Cu4Zr7S16 in R3m, Cu interstitial, in the growth that favours it most
functional: r2SCAN with HSE06 band edges
remark: Its formation energy is below zero at every Fermi level, so either the crystal takes up this defect in bulk, or a competing phase that would limit it isn't listed
defect formation energy ΔH_D,q (q = +1, E_F = E_V): -1.35 eV
defect formation energy ΔH_D,q (q = 0, E_F = E_V): -0.27 eV

chalcopyrite cadmium tin diarsenide in I-42d, Sb incorporated on the Sn sublattice, in the growth that favours it most
functional: r2SCAN+rVV10 with HSE06 band edges
defect formation energy ΔH_D,q (q = +1, E_F = E_V): 0.20 eV
defect formation energy ΔH_D,q (q = 0, E_F = E_V): 0.47 eV

Sc3GaO6 in R-3, Zr incorporated on the Sc sublattice, in the growth that favours it most
functional: r2SCAN with HSE06 band edges
remark: further charges may be stable
defect formation energy ΔH_D,q (q = +1, E_F = E_V): -3.38 eV
defect formation energy ΔH_D,q (q = 0, E_F = E_V): 2.04 eV

orthorhombic perovskite strontium tin oxide in Pnma, vacancy on the O sublattice, site 4c at 0.49 0.25 0.57, in the growth that favours it most
functional: r2SCAN with HSE06 band edges
remark: further charges may be stable
defect formation energy ΔH_D,q (q = +2, E_F = E_V): -3.71 eV
defect formation energy ΔH_D,q (q = +1, E_F = E_V): -1.20 eV
defect formation energy ΔH_D,q (q = 0, E_F = E_V): 1.51 eV